Formula & Case & Method & Remark & Core-level Zn 2p3/2 binding energy (from the vacuum level of the adsorbate-free surface, calibrated to one measured line) [eV] \\
\hline
bare a-InGaZnO4 & surface Zn atom (bonded to 3 O, and to N of the adsorbate; 1.7 Å below the adsorbate-free surface's top heavy atom) beside intact adsorbed N2O, coverage 0.86 per nm² & HSE06 ΔSCF on r2SCAN+rVV10 geometries & its lab check passed, but had no case like this; one small patch, and a learned potential made the glass; its calibration, in a metal, may not carry over & 1028.01 \\
hydroxylated wurtzite ZnO(0001), with 5.6 bridging OH per nm² & surface Zn atom (bonded to 3 O; 1.5 Å below the adsorbate-free surface's top heavy atom) beside reacted AlMe2Cl (split into C2H6Al (on O) and Cl (on Zn)), coverage 0.92 per nm² & PBEsol ΔSCF on r2SCAN+rVV10 geometries & its lab check passed, but had no case like this; the slab has an unscreened polarization field; the slab's own field lowers the top's lines by roughly 0.2 eV against the substrate's; its calibration, in a metal, may not carry over; other products may be lower & 1024.76 \\